Simulation summary

According to one-shot HSE06 on r²SCAN+rVV10 orbitals and geometries, a substrate-free ZrO2 film 4 cation layers thick, cut parallel to the (010) plane of the antipolar Pbca crystal (clean slab, indexed to a 10.1 × 5.3 × 5.1 Å bulk cell) (remark: not checked against measurements; the k-mesh can miss a band edge) has an ionisation energy (mean of both faces) of 8.93 eV, an electron affinity (mean of both faces) of 4.00 eV and a calculated band gap (counting any surface states) of 4.93 eV.
At the RPBE//rev-vdW-DF2 level, SiHF3(a) → SiF3(a) + H(a) on the Ir(211) facet (remark: not checked against measurements) shows a reaction energy (each species adsorbed separately) of -1.65 eV.
According to transition-state theory on r²SCAN+rVV10, the etch step *RhBr + *Br → RhBr2(g) (the Rh is an adatom, and takes Br from the terrace) on Rh(111) with a terrace Br density of 4.0 per nm² (simulation cell with a 0.99 nm² cross-section parallel to the surface) (remark: not checked against measurements; a higher saddle may lie on the way; another form of the site takes a further ligand with no barrier; r2SCAN+rVV10's magnetism here may be an artefact; the products lie above the transition state) has a log10 of the rate constant of crossing the barrier in s⁻¹ (25 °C) of 10.0, a log10 of the rate constant of crossing the barrier in s⁻¹ (250 °C) of 11.0 and a log10 of the rate constant of crossing the barrier in s⁻¹ (600 °C) of 11.5.
According to r²SCAN+rVV10, a shorted metal-ferroelectric-metal structure of Pca2_1 Hf0.5Zr0.5O2(001) with Mo(110) as top and bottom electrodes (8 cation planes thick, ordered alloy, bcc Mo strained to fit the film, abrupt single-domain model, polarization counted from cubic fluorite, with W in place of all the outermost cations and 1 O added for each outermost cation at its top interface, polarized toward the top interface, at the interface that the polarization points toward) (remark: not checked against measurements) has a distance from the film's outermost cations to the electrode's first plane of 2.56 Å, a buckling of the electrode's first plane of 0.30 Å, a Bader charge of the nearer half of the electrode of 6.21 e/nm², a mean Bader charge of the film's outermost O of -1.06 e and a greatest height of the film's O beyond its outermost cations of 1.41 Å.
According to ωB97M-V//r²SCAN+rVV10, CoCp2 adsorbed on α-quartz SiO2(0001) with 9.7 geminal silanols per nm² (intact molecule, surface coverage 0.70 nm^-2) (remark: the same calculation in r2SCAN+rVV10 missed its lab check) has an adsorption energy (negative if bound) of -0.52 eV.
According to PBE0-D3(BJ)//ωB97X-D3(BJ), the gas-phase dissociative electron attachment e⁻ + VO(OMe) → VO⁻ + OCH3 (remark: not checked against measurements) has a thermochemical threshold energy at 0 K of 2.79 eV.
At the transition-state theory on optB88-vdW//r²SCAN+rVV10 level, (1-ethyl-1,4-cyclohexadiene)(ethylbenzene)ruthenium adsorbed on a full inhibitor layer of acetic acid (bound by AcOH → C2H3O2* + ½ H2; 7.6 per nm²), less one molecule per cell, on clean (0001) surface of ruthenium (cell footprint 1.57 nm²) (remark: not checked against measurements; with estimated vibrations) shows a log10 of the rate constant of molecular desorption in s⁻¹ (150 °C) of 10.9 and a log10 of the rate constant of molecular desorption in s⁻¹ (250 °C) of 12.5.
At the PBE0-D3(BJ)//ωB97X-D3(BJ) level, dissociative electron attachment to gas-phase GeHI2 yielding I⁻ and GeHI (remark: not checked against measurements) shows a thermochemical threshold energy at 0 K of -1.38 eV.
According to HSE06 (partly with r²SCAN force constants) + T-matrix and Boltzmann transport, an interstitial Al atom in cubic diamond (C) (N_defect = 1e20 cm^-3, charge state -1, free-carrier scattering omitted) (remark: the same calculation in r2SCAN missed its lab check on dopants that give free carriers; from a small supercell, whose images affect the defect strongly) has a reduction of the lattice thermal conductivity at 300 K of 78 % and an added thermal resistivity at 300 K of 1.4 m K/kW.
According to r²SCAN+rVV10 on rescaled r²SCAN geometries, a neutral Zr vacancy in ZrN (Fm-3m, No. 225) (with pure zirconium as the reservoir for the removed atom) (remark: not checked against measurements) has a defect formation energy of 2.74 eV.
According to transition-state theory on PBE0-D3(BJ) on r²SCAN+rVV10 geometries, one HF molecule in organosilicate glass (SiCOH) with CH3/Si = 1 (Si22C22O33H66 model) (remark: not checked against measurements; the glass is a bond-switching model; may hold only below about 10^3 Pa; uncertain by an order of magnitude or more; a real film may be far more permeable; in some cells a lower path may be missing, or one of the path's saddles is unconfirmed, so the barrier may be too low, or the top is approximate, as no saddle converged) has a log10 of the permeability in mol/(m s Pa) (dilute gas, 25 °C, median over 5 cells) of -13.9.
At the r²SCAN-D4/SMD//B3LYP-D4 level, the aqueous oxidation of the Ge-Si bond of Ge(OSiH3)3-SiH3 (a cluster model of SiGe under its native oxide) by peracetic acid (3 further explicit waters, etchant at 1 mol/L, multistep oxidation) (remark: this method missed its lab check; ωB97M-V's barriers for Ge and SiGe are far above those from measured etch rates) shows a Gibbs energy barrier at 25 °C (largest rise from the reactants or any minimum reached first) of 38.3 kJ/mol and a log10 of the Eyring rate per bond in s⁻¹ (25 °C, 1 mol/L of etchant) of 6.1.